BaSrLaTaO6 (Cm) by SevenNet-0 (machine-learned potential) (remark: doubtful: the cell and its end members may not have kept one structure) => energy of mixing from Ba2LaTaO6 and Sr2LaTaO6 in the C2/m structure 6.051 meV/atom